Simulation summary

We ran r2SCAN on Ti$_{2}$Ir (Cmcm) and found that its wavelength of the dip in R(λ) is 420 nm and its reflectivity at the dip wavelength is 50 %.